| Formula | Symmetry | Case | Method | Remark | Photon energy of vertical emission on electron capture at charge -1, if radiative [eV] | Vertical excitation energy from the defect level to the CBM, initial charge state -2 [eV] | E_em^vert (h⁺ capture, initial q = -2) [eV] | Vertical optical transition energy for hole ionization at q = -1 [eV] |
|---|---|---|---|---|---|---|---|---|
| beta-trisilicon tetranitride | P6₃/m | P at the N position, N site type: 3 × Si at mean 1.74 Å, spin polarization 1 μB at q = -1 and 0 μB at q = -2, metastable minimum used for q = -1 | r2SCAN meta-GGA | one charge is never the lowest (negative U); such energies were too low in their lab check | 0.85 | 2.76 | 2.23 | 4.14 |